Computed values

[PET-OMAD-S (machine-learned potential)] LuScNb2Si2 (space group Ima2, #46) (remark: doubtful: the cells may differ in a second way, such as a distortion that only some of them made, so their differences needn't come from the stated change): total energy with respect to the P4mm-ordered phase = -4.060 meV atom⁻¹
[HSE06] Co2AgCu (space group Pmma, #51) (remark: doubtful: it includes the strain energy of another functional's geometry): total energy with respect to the P4mm-ordered phase = -21.85 meV atom⁻¹
[r²SCAN+SOC] ordered SrMgSi0.5Ge0.5 (space group Pmma, #51) (remark: doubtful: it includes the strain energy of another functional's geometry): total energy with respect to the P4mm-ordered phase = -0.050 meV atom⁻¹
[rev-vdW-DF2] Sr2Ag2SeTeF2 (space group Cm, #8) (remark: doubtful: it includes the strain energy of another functional's geometry): total energy with respect to the P4mm-ordered phase = 2.213 meV atom⁻¹
[LDA] MnCo2Al2Ga2 (space group F222, #22) (remark: doubtful: it includes the strain energy of another functional's geometry): total energy with respect to the P4mm-ordered phase = -1.442 meV atom⁻¹
[RPA@r²SCAN] ordered Ta0.5Nb0.5W0.5Mo0.5 (space group P4/nmm, #129): total energy with respect to the P4mm-ordered phase = -1.251 meV atom⁻¹
[HSE06] K2Mg2SbBi (space group Pmma, #51): total energy with respect to the P4mm-ordered phase = -0.244 meV atom⁻¹
[PBEsol+U] YCu2BiO2Se2 (space group Cm) (remark: doubtful: it includes the strain energy of another functional's geometry): total energy with respect to the P4mm-ordered phase = 5.378 meV atom⁻¹